First-principles data

We ran ωB97M-V/SMD//B3LYP-D4 with no outer waters on [Si(C6H4O2)(OH)3]⁻ dissolved in water (trigonal bipyramidal, singlet, ligand bound by 2 phenolic O; ligand, in any protonation state: catecholate) and found that its lowest Wiberg bond order from Si to the ligand's phenolic O is 0.47, its highest Wiberg bond order from Si to the ligand's phenolic O is 0.60, its smallest WBI between Si and coordinated OH⁻ is 0.61 and its greatest Wiberg bond index from Si to a hydroxido ligand is 0.69.